Calculated properties

Calculations on SrCoSi (space group P4/nmm) with r2SCAN yield a ρ(300 K) of 18.1 μΩ-cm.
With r2SCAN+rVV10, for the best-conducting or the mean polarisation, we obtain for trigonal HgTi<sub>2</sub>Si<sub>2</sub>N<sub>5</sub> (space group P-3m1, No. 164) an E<sub>pl</sub> of the lowest plasmon mode (best-conducting or average polarization) of 12.33 eV.
With r2SCAN, we obtain for K2Hf(BO3)2 (space group R-3m) a formation energy of -2.87 eV atom⁻¹.
With PBEsol, we obtain for rhombohedral Ti<sub>4</sub>MoC<sub>4</sub>N (space group R-3m, No. 166) a mean linear thermal expansion coefficient at room temperature (full QHA, PBEsol) of 6.6 ppm/°C and a magnitude of the PBEsol isochoric thermal pressure coefficient γ<sub>V</sub> at room temperature of 5.52 MPa/K.
Calculations on tetragonal MgCdSn<sub>2</sub>P<sub>4</sub> (space group I-4, No. 82) with derived from G₀W₀@r2SCAN (with r2SCAN's spin-orbit coupling added) yield a theoretical absolute difference between the G0W0+SOC band gap and 1.7 eV of 0.08 eV.
With r2SCAN, we obtain for thortveitite-type indium pyrosilicate a net magnetization of 0.00 μB/atom.
With r2SCAN, we obtain for monoclinic Ac<sub>3</sub>O<sub>4</sub>Br (space group Cm, No. 8) a net magnetization of 0.00 μB/atom.
Calculations on tetragonal YNi<sub>2</sub>P<sub>2</sub> (space group I4/mmm, No. 139) with r2SCAN yield a net magnetization of 0.00 μB/atom.